* Li4PdH2F2 (I4/mmm, no. 139): r2SCAN energy of formation -1.64 eV per atom
* Tl4HfTe4 (R-3, no. 148): r2SCAN+rVV10 energy of formation -0.57 eV per atom
* Pb2SnF6 (Aem2, no. 39): r2SCAN+rVV10 energy of formation -2.54 eV per atom
* Li6Ca2CdO6 (R-3, no. 148): r2SCAN energy of formation -2.20 eV per atom
* NaGaOSe (P6_3/m, no. 176): r2SCAN+rVV10 energy of formation -1.53 eV per atom
* AgMgF3 (R-3c, no. 167): r2SCAN energy of formation -2.77 eV per atom
* YThSb2Te2 (P4mm, no. 99): r2SCAN+rVV10 energy of formation -1.30 eV per atom
* BiF3 (P-3m1, no. 164): r2SCAN+rVV10 energy of formation -2.58 eV per atom [measured: BiF3 (phase not stated): formation enthalpy = -2.33 eV/atom (298 K)]
* cubic GeTe (Fm-3m, no. 225): optB86b-vdW energy of formation -0.09 eV per atom [measured: GeTe (R3m): formation enthalpy = -7.8 kcal/mol (298 K)]
* ScZrSi3 (Pmmn, no. 59): r2SCAN energy of formation -0.73 eV per atom
* SrMgBiH (P3m1, no. 156): r2SCAN energy of formation -0.69 eV per atom
* HgCl·H2O (C2): r2SCAN+D4 energy of formation -0.89 eV per atom
* SnSbSF3 (Pm, no. 6): r2SCAN energy of formation -1.75 eV per atom
* PbInSeBr (R3m, no. 160): r2SCAN+rVV10 energy of formation -0.66 eV per atom
* RuCu2AlSi (I4mm, no. 107): r2SCAN energy of formation -0.39 eV per atom
* pyrite FeS2: PBEsol energy of formation -0.71 eV per atom [measured: formation enthalpy = -0.6156 eV/atom (pyrite, 298 K)]
* KIO3 (Pc, no. 7): r2SCAN energy of formation -0.99 eV per atom [measured: KIO3 (monoclinic): formation enthalpy = -1.054 eV/atom (298 K)]
* Li2AcSbS4 (C2, no. 5): HSE06 energy of formation -1.35 eV per atom
* ScCoP (Pnma, no. 62): r2SCAN energy of formation -1.15 eV per atom
* In4Sn (P-421c): r2SCAN+rVV10 energy of formation 0.05 eV per atom
* GaSbO4 (I4_1md, no. 109): HSE06 energy of formation -1.64 eV per atom
* Pr4Sc3Rh5O18 (P2_1, no. 4): r2SCAN energy of formation -2.55 eV per atom
* SrSb2SeF (I4/mmm, no. 139): r2SCAN+rVV10 energy of formation -1.79 eV per atom
* AgScSe2 (P3m1, no. 156): r2SCAN+rVV10 energy of formation -1.25 eV per atom
* Tm2S3 (P2_1/m, no. 11): r2SCAN energy of formation -2.39 eV per atom
* K2PbO3 (Cmc2_1, no. 36): r2SCAN+rVV10 energy of formation -1.42 eV per atom
* Ni2Si5P7 (Imm2): r2SCAN energy of formation -0.26 eV per atom
* Y3Ni3C2 (P-4m2): r2SCAN energy of formation -0.40 eV per atom
* NaPbSb (P6_3mc, no. 186): r2SCAN+rVV10 energy of formation -0.23 eV per atom
* LiGaH4 (I4_1, no. 80): r2SCAN energy of formation -0.12 eV per atom
* LuBe13 (Fm-3c, no. 226): r2SCAN energy of formation -0.19 eV per atom
* CsScPt4P2 (P4/mmm): r2SCAN+rVV10 energy of formation -0.80 eV per atom